Calculated properties

- HfCoLa2O6 (C2/m, monoclinic): r²SCAN+U volume 13.2 Å³/atom
- PdCs4Te2Br2 (Cmmm, orthorhombic): r²SCAN+rVV10 volume 38.4 Å³/atom
- Ga2BeSe4 (I-42m, tetragonal): r²SCAN+rVV10 volume 22.2 Å³/atom
- wurtzite BeTe: r2SCAN meta-GGA volume 22.6 Å³/atom
- ZrScN2 (I41/amd, tetragonal): r2SCAN meta-GGA volume 11.7 Å³/atom
- AlP (Pbca, orthorhombic): r²SCAN+rVV10 volume 20.8 Å³/atom
- Ta35WN18 (Cm): r2SCAN meta-GGA volume 13.2 Å³/atom
- Ag3Sr4As3I2 (R3m, rhombohedral): DFT (PBEsol) volume 28.9 Å³/atom